{"compound": "CuIn2AsTe2", "space_group": "I-4m2", "method": "r2SCAN+rVV10", "highest mode slope [cm-1/GPa]": 5.7, "highest mode Gruneisen parameter": 1.46, "least Gruneisen parameter of modes from 50 cm-1": -1.0, "bulk modulus [GPa]": 55}
{"compound": "Ba7Fe(BO3)6", "space_group": "R-3", "method": "r2SCAN+U", "highest mode slope [cm-1/GPa]": 4.2, "highest mode Gruneisen parameter": 0.22, "least Gruneisen parameter of modes from 50 cm-1": -0.3, "bulk modulus [GPa]": 65}